DFT results

We ran SevenNet-l3i5 (machine-learned potential) on a neutral Cu vacancy in AuCu2GeTe4 (I-42m) (32-atom cell, from the pure elements) and found that its formation enthalpy is 0.41 eV.